Computed values

SrAl₂Se₄ (Cccm), Be_{Al}
functional: r²SCAN+rVV10, against HSE06's band edges
dopant acceptor level above the VBM: 1.00 eV
deepest defect level measured from the nearest band edge: 1.00 eV

ordered Mg₀.₅Hg₀.₅O (R3̄m), Li_{Mg}
functional: r²SCAN, against HSE06's band edges
dopant acceptor level above the VBM: 0.76 eV
deepest defect level measured from the nearest band edge: 0.76 eV

zinc-blende ZnS (F-43m), Li on Zn's site
functional: r²SCAN, against HSE06's band edges
dopant acceptor level above the VBM: 0.38 eV
deepest defect level measured from the nearest band edge: 0.38 eV